KBH4 in P42/nmc was studied in r2SCAN, where its principal EFG component Vzz at the K site equals -0.191 ×10²¹ V/m², its asymmetry parameter of the electric field gradient at K equals 0.00, its K quadrupolar coupling constant CQ (absolute value) equals 0.278 MHz, its highest nuclear quadrupole resonance frequency of potassium equals 0.139 MHz, its principal EFG component Vzz at the B site equals 0.00 ×10²¹ V/m² and its principal EFG component Vzz at the H site equals 1.79 ×10²¹ V/m².

Within r2SCAN, Pd2Ga3 in P-3m1 is found to have a principal EFG component Vzz at the Pd site of -1.91 ×10²¹ V/m², an asymmetry parameter of the electric field gradient at Pd of 0.00, a Pd quadrupolar coupling constant CQ (absolute value) of 30.4 MHz and a highest nuclear quadrupole resonance frequency of palladium of 9.13 MHz.

AlBi2Cs2Li in Ibam was studied in r²SCAN+rVV10, where its principal EFG component Vzz at the Bi site equals -32.1 ×10²¹ V/m², its asymmetry parameter of the electric field gradient at Bi equals 0.10, its Bi quadrupolar coupling constant CQ (absolute value) equals 327 MHz and its highest nuclear quadrupole resonance frequency of bismuth equals 54.5 MHz.

CoLa2Ni3P4 in P-4m2 was studied in r2SCAN, where its principal EFG component Vzz at the La site equals -0.51 ×10²¹ V/m², its asymmetry parameter of the electric field gradient at La equals 0.03, its La quadrupolar coupling constant CQ (absolute value) equals 2.55 MHz, its highest nuclear quadrupole resonance frequency of lanthanum equals 0.546 MHz, its principal EFG component Vzz at the Co site equals -5.36 ×10²¹ V/m² and its asymmetry parameter of the electric field gradient at Co equals 0.00.